Simulation summary

At the MPB, on r2SCAN level, YInO3 [P63cm] (gap: own, wavelength: 2000, height: 400) shows a minimum pitch between two waveguides at 2000 nm of 3001 nm.